Calculated properties

BaGa2Se4 (Cccm), biaxially strained by +2.25% in the (010) plane; vdW-DF2; mean atomic volume 33 Å3/atom
Cd6HfO8 (Fm-3m), pressure: 2 GPa; mBEEF; mean atomic volume 14 Å3/atom